Simulation summary

Formula; Case; Theory; Remark; Transition level ε(+/0) measured down from the CBM [eV]; Transition level ε(+/0) measured from the VBM [eV]
N on O's site in amorphous InGaZnO4 of low density (4.75 g/cm³); at an O site originally bonded to Ga at 1.84 Å, In at 2.04 Å, In at 2.11 Å; HISS; "a learned potential made the glass; not checked against measurements, and a related check on crystals missed; a single hole may be bound too weakly; one site in one model"; 0.63; 2.74